Simulation summary

DD-PBE0 run on interstitial H in amorphous In-Hf-Zn oxide (In:Hf:Zn = 3:1:2), mean over sites, Fermi level at the conduction band minimum, against ½H2 (remark: a learned potential made the glass; not checked against measurements; some of its traps are shallow in r2SCAN, and may ionise in a larger cell) finished: energy required to form the defect in charge state -1 = 0.05 eV
r²SCAN run on C-for-Si substitution in the near-interface region of the SiO2/4H-SiC(1-100) stack, 5.6 Å into the 4H-SiC from interface 2, at a site bonded to 4 C, Fermi level at the VBM of 4H-SiC, against graphite and Si (remark: one site in one model; not checked against measurements) finished: formation energy of the 0 charge state = 3.91 eV
r²SCAN+rVV10//rev-vdW-DF2 run on CHNH adsorbate on Al/Cu-terminated η2-CuAl(001) slab (axes b < c < a) (remark: the same calculation in rev-vdW-DF2 missed its lab check) finished: formation energy E_f with respect to gaseous CH4, NH3 and H2 = 1.15 eV
r²SCAN run on Si monovacancy near the interface between Si3N4 and Si(111), 0.7 Å into the Si from interface 1, at a site bonded to 1 N + 3 Si, Fermi level at the VBM of Si, against Si (remark: one site in one model; a nearby site is lower; a lower state of another sort isn't counted; not checked against measurements) finished: formation energy of the 0 charge state = 3.73 eV, formation energy of the -1 charge state = 4.31 eV
r²SCAN+rVV10//rev-vdW-DF2 run on Zr(C2H4)F3 adsorbed on Al-terminated D023-ZrAl3(110) (remark: the same calculation in rev-vdW-DF2 missed its lab check) finished: formation energy taking Zr(s), CH4(g), HF(g) and H2(g) as the reference states = -5.58 eV
HSE06 run on Cl_O in amorphous Ga-Zn oxide (Ga:Zn = 5:1), averaged over sites, Fermi level at EC, chemical potentials from ½Cl2 and ½O2 (remark: a learned potential made the glass; not checked against measurements) finished: energy required to form the defect in charge state +1 = 3.21 eV, energy required to form the defect in charge state -1 = 3.19 eV
r²SCAN+rVV10//rev-vdW-DF2 run on cyclo[C(CH3)(SiI2)CHCHCHCH] adsorbed on Si-terminated ZrSi2(021) (axes c < a < b) (remark: the same calculation in rev-vdW-DF2 missed its lab check; some starts fell apart, so it may be short-lived) finished: formation energy ΔEf with respect to gaseous CH4, SiH4, HI and H2 = 4.33 eV
r²SCAN+rVV10//rev-vdW-DF2 run on HCO adsorbed on the (0001) surface of Ru precovered with 3.1 Me-amd per nm², 1.59 nm² cell, Me-amd: N,N'-dimethylacetamidinate (remark: the same calculation in rev-vdW-DF2 missed its lab check on clean surfaces; an adsorbed state may be short-lived) finished: formation energy E_f with respect to gaseous CH4, H2O and H2 = 1.38 eV
r²SCAN+rVV10//rev-vdW-DF2 run on CCHCHCHC bound to the Si-terminated (210) face of TiSi (unit cell with b < c < a) (remark: the same calculation in rev-vdW-DF2 missed its lab check) finished: ΔE_form (ref. CH4(g) and H2(g)) = 6.71 eV
optB88-vdW//rev-vdW-DF2 run on dmap adsorbed on Ni-terminated δ-Ni2Si(100) (axes b < a < c) precovered with 15.3 Si per nm², 1.05 nm² cell, dmap: 1-dimethylamino-2-propoxide (remark: the same calculation in rev-vdW-DF2 missed its lab check on clean surfaces) finished: formation energy ΔEf with respect to gaseous CH4, H2O, NH3 and H2 = 2.39 eV, weakening of adsorption relative to the clean surface (positive if weaker) = -0.07 eV
RPBE//rev-vdW-DF2 run on BH2 on the Rh(111) surface at a hexafluoroacetylacetonate precoverage of 1.3 nm⁻², 1.57 nm² cell, hfac: hexafluoroacetylacetonate (remark: the same calculation in rev-vdW-DF2 missed its lab check on clean surfaces) finished: ΔE_form (ref. BH3(g) and H2(g)) = -1.74 eV
HISS run on interstitial H near the interface of Al2O3 on Si(001), 0.8 Å into the Si from interface 1, the upper (001) face of Si against Al2O3, bonded to 1 O at charge +1, bonded to 1 Si at charge -1, Fermi level at the VBM of Si, against H2 molecules (remark: one site in one model; not checked against measurements) finished: formation energy of the 0 charge state = 1.44 eV